Simulation summary

| Formula | Space group | System | Method | Result |
|---|---|---|---|---|
| AuPb₂Sn₂ (100) surface | Aea2, #41 | 6.9 Å thick layer | PET-MAD-S 1.6 (machine-learned potential) | E_surf 0.41 J/m2 |
| CaZn₂As₂ (101̄1) surface | P3̄m1, #164 | 12.9 Å thick layer | r2SCAN+rVV10 | ionization energy 4.92 eV |